With EAM (force field), we obtain for hcp copper [P6$_{3}$/mmc] (remark: without LO-TO splitting) a highest Γ-point phonon frequency of 242 cm^-1.
Calculations on MgV$_{2}$Nb$_{2}$O$_{9}$ [Cmc2$_{1}$] with PBE+U yield a net magnetic moment μ of 0.00 μB per atom.
Calculations on PtCu$_{4}$ [Immm] (+2.4% biaxial strain in the (001) plane) with PBEsol yield a distance from Pt to its farthest first-shell neighbor of 2.728 Å and an ε$_{zz}$ (z normal to the (001) plane) of -2.106 %.
In the lab, LiCuS (phase not stated) shows an optical gap of 2.5 eV (forbidden direct transition assumed, sputtered film, optical transmission and reflection). Calculations on LiCuS [P6$_{3}$/mmc] (+2% biaxial strain in the (0001) plane) with r2SCAN yield a calculated energy gap of 1.19 eV.
With PET-OMAD-S (machine-learned potential), we obtain for WMoN2 [P3m1] (-1.5% biaxial strain in the (10-10) plane) a strain energy of 8.823 meV per atom and an avg. in-plane stress (+ = tension) of -9.706 GPa.
With PBE, we obtain for KCo$_{2}$Hg$_{9}$ [P6/mmm] (+1% uniaxial strain along [1-100]) a near-Fermi-level density of states (DOS, window half-width ≈ 0.4 eV) of 0.728 states/eV per atom, a spin polarization near the Fermi level of -47.13 %, a largest atomic spin magnetic moment of 1.311 Bohr magnetons, a strain energy of 0.187 meV per atom and an axial stress under uniaxial loading (tensile positive) of 0.233 GPa.
Calculations on TaV2MoO6 [R3] (+1% uniaxial strain along [0001]) with WC yield a net magnetic moment μ of 0.31 μB per atom.
With Stillinger-Weber (force field), we obtain for Cd$_{4}$Zn$_{2}$SSe$_{5}$ [P3m1] (remark: without LO-TO splitting) a highest Γ-point phonon frequency of 366 cm^-1.
With PBE, we obtain for wurtzite zinc telluride (-3% uniaxial strain along [0001], other dimensions held) a minimum optical phonon frequency ω$_{min}$ at the Γ point (imaginary modes negative) of 40.33 cm^-1.
With PBEsol, we obtain for a nanosheet of PbSnNF (-1.2% biaxial strain in its plane) an average nearest-neighbor distance of 2.269 Å, a z$_{max}$ − z$_{min}$ of the atomic positions of 2.545 Å, a minimum first-shell coordination distance d$_{min}$ of Pb of 2.373 Å and a distance from Pb to its farthest first-shell neighbor of 2.420 Å.
With PET-MAD-S 1.6 (machine-learned potential), we obtain for wurtzite zinc(II) selenide (-0.75% biaxial strain in the (0001) plane) a strain energy of 1.004 meV per atom and an avg. in-plane stress (+ = tension) of -0.951 GPa.
Calculations on ordered MoS$_{1.75}$Se$_{0.25}$ [Pm] (+2.25% uniaxial strain along [010]) with PBE+D3(BJ) yield a strain energy of 5.286 meV per atom and an axial stress under uniaxial loading (tensile positive) of 4.332 GPa.